First-principles data

rhodium oxide (RhO2) (No. 136), +0.75% uniaxial strain along [110]
functional: r²SCAN
density of states within about 0.2 eV of the Fermi energy: 0.599 states/eV per atom

Sr2FeNbO6 (P4/mmm), +3% biaxial strain in the (110) plane
functional: r²SCAN
density of states within about 0.2 eV of the Fermi energy: 0.152 states/eV per atom
spin polarization P close to the Fermi level: -60.29 %
highest spin magnetic moment among all atomic sites: 4.011 μ_B
strain energy E_s: 19.55 meV per atom
average in-plane normal stress (+ tensile, − compressive): 8.075 GPa

ordered In0.5Ga0.5N (No. 156), +1.5% uniaxial strain along [1-100]
functional: PET-MAD-S 1.6 (machine-learned potential)
lowest zone-center optical phonon frequency (negative if imaginary): 111.4 cm^-1

lithium manganese niobium oxide (Li2MnNb2O7) (No. 139)
functional: r²SCAN
magnetic moment: 0.0 μ_B/atom

La2IrIn8 (P4/mmm)
functional: r²SCAN
heat of formation: -0.6 eV per atom

magnesium bismuth niobium nitride (Mg2BiNbN4) (No. 119)
functional: GGA-PBEsol
length of lattice vector a: 4.511 Å
c: 9.385 Å
D_calc: 7.069 g/cc
average nearest-neighbour interatomic distance: 2.198 Å

copper selenide (CuSe), isolated sheet, on the lattice of FeSe
functional: GGA-PBEsol
average nearest-neighbour interatomic distance: 2.412 Å
separation of the outermost nuclei along the surface normal: 3.190 Å
Cu-site bond length averaged over the 8 nearest neighbours: 2.486 Å

ScPSe2Te2 (No. 187)
functional: PBE+D3(BJ)
heat of formation: -0.5 eV per atom

ordered Cd0.5Zn0.5O (No. 8), -4.5% biaxial strain in the (001) plane, other dimensions held
functional: GGA-PBE
remark: doubtful: the gap is so narrow that the bands may be crossed or inverted
calculated minimum direct energy gap: 0.048 eV

molybdenum niobium titanium oxide (MoNbTi2O8) (No. 12)
functional: r2SCAN+rVV10
magnetic moment: 0.2 μ_B/atom

ordered CdTe0.75Se0.25 (No. 215), -3% biaxial strain in the (111) plane
functional: HSE06@PBE
calculated E_g: 1.3 eV

K4AgAuSbAs (No. 8), +1.5% biaxial strain in the (001) plane
functional: GLLB-SC
calculated E_g: 2.5 eV